Crystal  Symmetry  System  Method  Remark  Result
Ca3PdGa3Ge2  #189  (0001) in-plane biaxial strain of +2%  vdW-DF-cx  -  near-Fermi-level density of states (DOS, window half-width ≈ 0.2 eV) 0.313 states/eV per atom
CdSnO2  #31  uniaxial [010] strain of +0.75%  HSE06@PBE  -  calculated E_gap 1.35 eV
In3GaTeSe3  R3m  -2.4% uniaxial strain along [11-20]  PBEsol+D3(BJ)  doubtful: the gap is so narrow that the bands may be crossed or inverted  calculated smallest valence-to-conduction band gap at the same k-point 0.055 eV
TaAg3Al2  #194  -  SOGGA11  -  near-Fermi-level density of states (DOS, window half-width ≈ 0.4 eV) 0.455 states/eV per atom